PET-OMat-S (machine-learned potential) gives Al$_2$AsBi in R3m a cell volume per atom of 28.3 Å³ per atom.
MACE-MPA-0 (machine-learned potential) gives C$_6$Hf$_2$NbTi$_3$ in C2/m a cell volume per atom of 11.2 Å³ per atom.